HISS gives orthorhombic Hg₂MnPN₄ (Fmm2, orthorhombic) a total magnetic moment per atom of 0.00 Bohr magnetons per atom.
optB86b-vdW predicts that trigonal WTiCrC₃ (P3m1, trigonal) has a total magnetic moment per atom of 0.08 Bohr magnetons per atom.
LDA predicts that rhombohedral CuPbF₆ (R3̄, rhombohedral) has a total magnetic moment per atom of 0.12 Bohr magnetons per atom.
r2SCAN predicts that tetragonal Y₂CoNi₄Si₃ (P4̄m2, tetragonal) has a total magnetic moment per atom of 0.24 Bohr magnetons per atom.
GAM gives monoclinic Sr₃RuO₆ (C2/m, monoclinic) a total magnetic moment per atom of 0.20 Bohr magnetons per atom.
SCAN gives BaVNiP2 (I-4m2) (+2% biaxial strain in the (001) plane) a total magnetic moment per atom of 0.20 Bohr magnetons per atom.
r2SCAN-L gives hexagonal GdGa₂ (P6/mmm, hexagonal) a total magnetic moment per atom of 2.38 Bohr magnetons per atom.
BLYP predicts that cubic Ba₂CrNbO₆ (Fm3̄m, cubic) (remark: not the ground state) has a total magnetic moment per atom of 0.30 Bohr magnetons per atom.
LDA predicts that MgMnZn2N (P4/mmm) (remark: not the ground state) has a total magnetic moment per atom of 0.46 Bohr magnetons per atom.
r2SCAN gives tetragonal Fe₄CoNi₁₅ (P4/mmm, tetragonal) (uniaxial strain ∥ [110]: -3%, transverse dimensions constant) a total magnetic moment per atom of 1.26 Bohr magnetons per atom.
r2SCAN gives MoPF6 (R-3) a total magnetic moment per atom of 0.38 Bohr magnetons per atom.
PBEsol gives tetragonal MnFeCo₆ (I4/mmm, tetragonal) (remark: doubtful) a total magnetic moment per atom of 0.88 Bohr magnetons per atom.